Calculated properties

1. V15Ru (Pm-3m, no. 221): r²SCAN E_form -0.1 eV/atom